Computed values

Formula & Symmetry & System & experiment & Functional & Remark & Result \\
\hline
ScAg & - & (110) film, about 10 Å thick, with Mg for the outermost Sc & - & r²SCAN+rVV10 & - & workfunction 3.86 eV \\
BaSrZr2O6 & Cmcm & - & - & MACE-MPA-0+D3(BJ) (machine-learned potential) & - & G$_{H}$ 78.96 GPa; VRH Young's modulus 201.6 GPa; highest phonon frequency at q = 0 for the cell used in the calculation 760.5 cm^-1; polycrystalline Poisson's ratio ν (Hill average) 0.277; polycrystalline longitudinal elastic wave velocity v$_{l}$ 6.698 km s⁻¹; polycrystalline shear wave velocity 3.721 km s⁻¹ \\
C15 ZrV$_{2}$ & - & vanadium-site ruthenium, 1 out of 16 & - & PBEsol & doubtful & DOS within ~0.4 eV of E$_{F}$ 1.510 states/eV per atom \\
BaAg2S2 & P-3m1 & K substituting for Ba, 25% K & - & PBEsol & - & calculated widest band gap in the vicinity of the Fermi level 0.873 eV; calculated gap between the highest occupied and lowest unoccupied levels 0.000 eV \\
GaS & - & neutral sulfur-site vacancy in a sheet, calculated in a cell of 36 atoms & - & PBE & - & electron affinity (EA) 4.73 eV \\
NbO & - & (110) film, t ≈ 8 Å, outermost Nb atoms replaced with Sb & - & PBEsol & - & DOS within ~0.2 eV of E$_{F}$ 0.335 states/eV per atom \\
orthorhombic Al$_{3}$InSb$_{2}$As$_{2}$ & Cmm2, orthorhombic & - & - & HSE06+D3(BJ) & - & calculated electronic band gap 1.12 eV \\
zinc-blende HgTe & - & - & longitudinal speed of sound = 2.76 km/s (298 K), Debye temperature = 138 K & Stillinger-Weber (force field) & - & polycrystalline longitudinal elastic wave velocity v$_{l}$ 2.759 km s⁻¹; polycrystalline shear wave velocity 1.336 km s⁻¹; θ$_{D}$ from the mean sound velocity 138.3 K \\
hexagonal NbWSe$_{4}$ & P$\bar{6}$m2, hexagonal & - & - & LAK & - & DOS within ~0.4 eV of E$_{F}$ 0.378 states/eV per atom \\
(001)-oriented tetragonal Pd$_{4}$Se surface & P$\bar{4}$2$_{1}$c, tetragonal & 11.3 Å thick & - & r2SCAN & doubtful: it includes the strain energy of another functional's geometry & surface energy σ 1.25 J/m² \\
(110)-oriented cubic CdTe surface & - & 11.5 Å thick & bulk CdTe (zinc blende, F-43m): band gap = 1.5 eV & PBE & - & calculated minimum vertical band gap 1.403 eV \\
monoclinic In$_{2}$GaSb$_{3}$ & Pm, monoclinic & - & - & MACE-MPA-0 (machine-learned potential) & - & G$_{H}$ 19.71 GPa; VRH Young's modulus 51.37 GPa; polycrystalline Poisson's ratio ν (Hill average) 0.303; Vickers hardness (empirical model) 2.976 GPa; polycrystalline longitudinal elastic wave velocity v$_{l}$ 3.587 km s⁻¹; polycrystalline shear wave velocity 1.907 km s⁻¹ \\
CSi7 & P3m1 & (11-20) surface, 3.6 Å film & - & PBEsol & - & electron affinity (EA) 4.44 eV \\
(100)-oriented tetragonal LaRhGe$_{3}$ surface & I4mm, tetragonal & 6.6 Å thick & - & r2SCAN & - & DOS within ~0.2 eV of E$_{F}$ 0.335 states/eV per atom \\
In2PAs & R-3m & (11-20) surface, 7.8 Å film & - & LDA & doubtful: it includes the strain energy of another functional's geometry & surface energy σ 0.77 J/m² \\
tetragonal ordered Mg$_{0.5}$Cd$_{0.5}$Te & I$\bar{4}$2d, tetragonal & - & - & optB88-vdW & - & calculated minimum vertical band gap 1.687 eV \\
Hg2Zn3S4Se & Imm2 & (010) surface, 5.9 Å film & - & HSE06 & - & electron affinity (EA) 3.83 eV \\
trigonal InGa$_{2}$Al$_{3}$N$_{6}$ & P3m1, trigonal & neutral gallium-site vacancy (site 1 of 2), calculated in a cell of 36 atoms & - & PBEsol & - & mean radial displacement of the defect's first coordination shell (positive outward) 0.225 Å; maximum atomic displacement in the host lattice 0.227 Å \\
(110)-oriented cubic VRuSi surface & F$\bar{4}$3m, cubic & 10.0 Å thick & - & PBEsol & - & surface energy σ 2.06 J/m² \\
TiSi & - & (100) film, t ≈ 10 Å, outermost Si atoms replaced with V & - & PBEsol & - & workfunction 3.94 eV \\
rhombohedral Ge$_{2}$RhVTe$_{6}$ & R3, rhombohedral & sheet, N = 2 layers & - & LDA & - & net magnetic moment μ 0.20 μB/atom \\
monoclinic YSc$_{2}$AlN$_{4}$ & Cm, monoclinic & - & - & PET-OMAD-S (machine-learned potential) & - & compression modulus 177 GPa \\
HfZr2Ti2N5 & C2/m & neutral Hf-on-Zr antisite, 30-atom cell, from the pure elements & - & PET-OMat-S (machine-learned potential) & - & defect formation energy -0.11 eV \\
In2SeS & P-3m1 & - & - & r²SCAN+D4 & - & calculated minimum vertical band gap 1.061 eV \\